Computed values

a regular As-As bond with added H near the interface of Al2O3 on As-terminated GaAs(001) (1.0 Å into the GaAs from interface 1, the upper As-terminated (001) face of GaAs against Al2O3) was studied in HSE06 (remark: one site in one model), where its spin-only total magnetic moment of the supercell, charge state +1 equals 0.00 Bohr magnetons, its nearest-neighbor distance of the H atom, to As, charge state +1 equals 1.519 angstrom and its IAO atomic charge of H for the defect in charge state +1 equals 0.01 e.

W diffusion via vacancies in AlOs (Pm-3m, no. 221) (substituting for Al, as a complex with a vacant Al site) was studied in optB86b-vdW on r2SCAN geometries (remark: not checked against measurements; in the lowest pair an atom of Os has filled the Al vacancy and left its own site empty), where its solute–vacancy binding enthalpy at 0 K (positive when the pair is bound) equals 0.04 eV.

An In atom (bonded to 5 O; 3.43 Å from the defect) at an O vacancy holding two H (charge +2; as one H on metal and a hydroxyl; the missing O was bonded to 2 In and 1 Ga; nearest metals Ga at 1.8 Å, In at 2.0 Å, In at 2.3 Å, In at 3.2 Å and In at 3.5 Å) in a-In–Ga–Zn–O with cation ratio In:Ga:Zn = 10:1:1 was studied in r2SCAN (remark: not checked against measurements; a learned potential made the glass; without the cell's charged background, about 0.2 eV higher per unit of positive charge; with the core hole its sign may differ), where its initial-state In 1s core-level binding energy shift relative to the In average in the defect-free film equals 0.09 eV and its initial-state contribution to the In 1s binding energy shift, referenced to the same atom with no defect present equals 0.04 eV.

Within r2SCAN+rVV10, initially pristine α-MoO3(010) with HCl adsorbed at 1.5 nm⁻² (surface area of 1.29 nm² per cell) (remark: the slab may be too thin) is found to have a mean net atomic charge (Bader) of added H with 1 Cl neighbours of 0.33 e and a r(H-Cl), average bond length for added H atoms bonded to 1 Cl of 1.287 angstrom.

A Ga atom (bonded to 4 O; 2.86 Å from the defect) at an O vacancy holding one H (charge +1; as H on metal; the missing O was bonded to 2 Ga and 1 Zn; nearest metals Ga at 1.8 Å, Ga at 1.9 Å, Zn at 2.2 Å, Ga at 2.9 Å and Zn at 3.4 Å) in amorphous In-Ga-Zn oxide (In:Ga:Zn = 1:3:2) was studied in HSE06 on r2SCAN geometries (remark: such values missed their lab check; a learned potential made the glass), where its C_Q (e²qQ/h) of ⁷¹Ga equals 25.2 MHz.

Within r2SCAN + harmonic transition-state theory, S interstitial migration in dimolybdenum carbide (Pbcn, no. 60) (S on the C site with that atom kicked out in the ground state, along the fastest diffusion direction, [001], H2S and H2 at 1 bar each, assuming a dilute solution and no compound formation) (remark: not checked against measurements; the lowest interstitial has a host atom off its site, which may take a high barrier to reach; in the undisturbed crystal it would dissolve less, bind to vacancies more strongly and perhaps move faster; one saddle of the network is mostly a move of host atoms, with an assumed prefactor; reaching this path from the most stable site may cost more) is found to have a common logarithm of the permeability coefficient in atoms per metre per second at 100 °C of -39.2, a common logarithm of the permeability coefficient in atoms per metre per second at 400 °C of -13.1 and a common logarithm of the permeability coefficient in atoms per metre per second at 800 °C of -0.9.

Within HSE06 on r2SCAN geometries, an H atom (of a hydroxyl; nearest O at 0.986 and 2.04 Å; its O has In at 2.14 Å (which has 5 O), In at 2.37 Å (6 O), In at 2.43 Å (5 O)) at interstitial H (charge +1; as a hydroxyl; nearest metals In at 2.5 Å, In at 2.6 Å, In at 2.8 Å, In at 2.9 Å and Ga at 3.1 Å) in a-In–Ga–Zn–O with cation ratio In:Ga:Zn = 2:3:1 (remark: such values missed their lab check, which had only other elements; a learned potential made the glass) is found to have a ²H C_Q of 0.236 MHz and a quadrupole asymmetry parameter η of 0.04.

The point defect Mg_i in AlInP2 (P-4m2, no. 115) was studied in r2SCAN with HSE06 band edges (remark: a further charge may be stable; a lower state may be missing), where its maximum stable charge state equals 2 e.

Within rev-vdW-DF2//r2SCAN+rVV10, the removal of one surface atom as GaBr3(g) on GaN(0001) with 75% of the surface Ga atoms terminated by NH2 and 25% by NH3, after replacement of 2.9 NH2/nm² with Br (surface area of 1.05 nm² per cell) (remark: not checked against measurements; a rebuilt layer, which a real surface needn't reach; an upper bound; the polar slab has an unscreened field) is found to have a lowest-energy removal cost among the sites examined, any ligands taken off the surface of 5.45 eV.

the aqueous WO2(OH)-OWO2OH + Cl⁻ reaction (W–O cleavage, WO3 cluster model) (microsolvated by 3 additional H2O, etchant at 1 M, associative route (new group binds the metal first), not the lowest identified) was studied in ωB97M-V/C-PCM//B3LYP-D4 (remark: this method missed its lab check; the metal has fewer neighbors than in many solids, so may react far more easily than its film; the metal may hold too few waters; ωB97M-V's barriers on metals are below measured ones; forms with a further bridge, which can be much lower, were left out), where its Gibbs energy of activation at 25 °C taken as the largest increase from the reactants or any preceding minimum equals 75.8 kJ mol⁻¹.

the aqueous cleavage of the Si-O bond of SiF3-OAl(OH)3⁻ (a cluster model of a silicate of Al) by HF with H3O⁺ (3 additional explicit water molecules, 1 M preassociated etchant, associative pathway) was studied in LC-ωPBE-D3(BJ)/SMD//B3LYP-D4 (remark: this method missed its lab check; in ωB97M-V/SMD it lies below a neighboring minimum, so is no barrier from that side; includes the metal's uptake of water; the metal may hold too few waters; forms with a further bridge, which can be much lower, were left out), where its G_rel of the 4th TS (H transfer, 25 °C, zero at separated reactants) equals -49.4 kJ mol⁻¹.

GaN (space group P63mc) with 1.39% Sn occupancy of the N sites (6.1×10²⁰ Sn atoms per cm³) (periodic neutral impurities, r2SCAN lattice of the undoped host, spin-orbit coupling neglected) was studied in r2SCAN (remark: not checked against measurements), where its total magnetization per dopant atom equals 1 Bohr magnetons, its site-projected magnetic moment of Sn equals 0.29 Bohr magnetons and its magnetic moment on the ligands of Sn equals 0.16 Bohr magnetons.